Calculated properties

Crystal  Space group  Case  Method  Remark  Result
reaction NiH(tmeda)Cl* → Ni(tmeda)Cl* + H* on Al-terminated Ni2Al3(10-11)  -  tmeda: tetramethylethylenediamine  harmonic transition-state theory on r2SCAN+rVV10//rev-vdW-DF2  the same calculation in rev-vdW-DF2 missed its lab check on barriers  base-10 logarithm of the forward reaction rate constant in s⁻¹ at 200 °C 7.4; base-10 logarithm of the forward reaction rate constant in s⁻¹ at 300 °C 8.5; base-10 logarithm of the forward reaction rate constant in s⁻¹ at 400 °C 9.2; log10 of the reverse rate coefficient in s⁻¹ per surface site at 300 °C, for unit coverages of the reacting species 8.1
SiO2/4H-SiC (polar faces)  -  C atom (bonded to 1 N at 1.62 Å and 4 Si at 1.84 to 1.88 Å; bonded to the added N; 1.7 Å into the 4H-SiC from the interface at the Si face (0001) of 4H-SiC) at a C dangling bond (backed by three Si, a C adatom over a second-layer C) with N in place of the C (charge +2; 0.1 Å into the 4H-SiC from the interface at the Si face (0001) of 4H-SiC) in a stack  HSE06  one small model of the interface  ground-state C partial charge from intrinsic atomic orbitals -0.90 e
monoclinic HfO2  #14  Mg-on-Hf substitution, q = +1, spin S = 1/2  PBEsol (partly with r2SCAN force constants) + T-matrix  not checked against measurements; the defect's scattering is probably a little low; a charged defect's resonance can depend on the cell's size; leaves out scattering by the defect's spin or reorientation; the host's anharmonic force constants fit less well than usual; rough, as a distortion around the defect is nearly unstable  lowest resonant phonon-scattering frequency, sharp or broad, from the scattering phase shifts 1.7 THz
H/Ge(111)  -  reaction GeCl2(g) + H* → GeHCl2* (insertion in a surface bond) at a surface Ge atom, in-plane supercell area 1.25 nm²  r2SCAN+rVV10  not checked against measurements  adsorption energy before reaction (negative if bound) -0.52 eV; reaction energy relative to the separated reactants -1.15 eV
OH-terminated amorphous SiO2 (4.1 OH nm⁻²)  -  band of the bend of OH bonded to Si (mixed with the rock of CH3 bonded to N; antisymmetric N-C stretch of CH3 bonded to N; the higher in wavenumber of 2 such; one mode per cell) at the reacting site before the step O-H* + O-SiMe2(NMe2)* → (O)2SiMe2* + HNMe2 (earlier: SiMe2(NMe2)2 binds at O-H and loses NMe2 as HNMe2), 1.5 nm² per periodic cell  r2SCAN+rVV10  one small patch, and a learned potential made the glass  share of the assigned vibration in the band 38 %
SiH3Cl on Si-terminated Mo3Si(110) with 3.7 preadsorbed PF3 per nm²  -  slab cell with a surface area of 1.35 nm²  r2SCAN+rVV10//rev-vdW-DF2  the same calculation in rev-vdW-DF2 missed its lab check on clean surfaces; the layer rearranges into a higher form than its reference, and a lower one may exist  chemisorption or physisorption energy (negative if bound) -1.04 eV; change in adsorption energy relative to the clean surface (positive = weaker binding) 0.65 eV
gas-phase oxidative addition of CH3OH to the iridium complex Ir(hfac)(CO)2, yielding IrH(CH3O)(hfac)(CO)2  -  hfac: hexafluoroacetylacetonate  r2SCAN-D4//ωB97X-D3(BJ)  the same calculation in ωB97M-V missed its lab check on activation energies  Δ‡H at 298 K (singlet PES, referenced to separated reactants) 128.1 kJ mol⁻¹
rhombohedral LaAlO3  #167  N–Si defect pair (N_O–Si_Al), q = +1, point group C1  PBEsol at r2SCAN's lattice  -  mean Si–O distance (defect Si to 5 O neighbours) 1.825 Å; N–Si bond length at the defect 1.833 Å
(0001) face of beta-Si3N4 bearing 6.0 NH2 and 6.0 NH species per square nanometre  -  N atom (in C4H12N2Si; bonded to 2 C and Si; N-C 1.38 to 1.45 Å, N-Si 1.75 Å) of the adsorbed product of the step N-SiH(NMe2)2* + H → N-SiH(NMe2)(NMeCH2)* + H2 (earlier: SiH(NMe2)3 binds at N-H and loses NMe2 as HNMe2), adsorbed at an areal density of 0.67/nm²  r2SCAN ΔSCF on r2SCAN+rVV10 geometries  not checked against measurements; the product may have lower forms  ΔEB(N 1s) relative to gas-phase 3DMAS (N bound to 2 C and Si) -0.73 eV; N 1s XPS binding energy shift due to initial-state effects, relative to N attached to 2 C and Si in 3DMAS vapor 0.25 eV; final-state (screening) part of the N 1s shift relative to N bonded to 2 C and Si in gaseous SiH(NMe2)3 -0.98 eV
a-InGaO (In:Ga = 3:1)  -  Ga atom (bonded to 6 O; 3.49 Å from the defect) at an O vacancy (charge 0; the missing O was bonded to 4 In; nearest metals In at 1.7 Å, In at 2.3 Å, In at 2.6 Å, In at 2.7 Å and Ga at 2.9 Å)  r2SCAN  not checked against measurements; a learned potential made the glass; it may ionize in a larger cell; with the core hole its sign may differ  initial-state Ga 1s binding energy relative to the average for gallium in the defect-free film 0.01 eV; initial-state chemical shift of the Ga 1s XPS binding energy from the same atom's defect-free value 0.16 eV
interstitial O at the asymmetric 104° grain boundary (2 -3 5)/(-1 0 -1) in MnP-type NiSi  -  site ranked 49 of 156 from the most stable by a learned potential, 0.79 solute atoms per nm²  PBEsol  not checked against measurements; may depend on the cell's size  segregation energy ΔE_seg from the energetically preferred site in bulk NiSi (negative = attractive) -0.71 eV
sandwich of non-crystalline ZrO2 between TiN(001) slabs (oxygen content raised by 5.2 atoms per nm²)  -  Zr atom (bonded to 6 O at 2.00 to 2.32 Å; 1.6 Å from the defect's centre; 5.4 Å into the amorphous ZrO2 from the electrode's outer plane) at an O vacancy (4.1 Å into the amorphous ZrO2 from the electrode's outer plane) in a stack  r2SCAN  one small model of the interface; includes a wider rearrangement of the stack; atoms move off their sites; a lower structure may be missing  ground-state Bader charge of Zr 2.65 e